Calculated properties

Compound & Symmetry & System & Theory & Remark & Result \\
\hline
HRbS & P2_1/m, monoclinic & (010) face, 15.1 Å thin film & hybrid DFT (HSE06) & - & theoretical lowest direct bandgap 3.932 eV \\
Y3Ru2Ni & P4/mmm & (110) surface, 9.5 Å film & DFT (LDA) & - & density of electronic states g(E) within roughly 0.2 eV on either side of the Fermi level 0.882 states/eV per atom \\
NbMnFeAl & F-43m & (110) surface, 6.2 Å film & DFT (PBEsol) & - & electron work function 4.73 eV \\
AuTi2V & P4_2/mmc, tetragonal & neutral antisite vanadium on the Ti sublattice, 32-atom supercell, elemental reference states & hybrid DFT (HSE06) & doubtful: it includes the strain energy of another functional's geometry & formation energy E_f 0.38 eV \\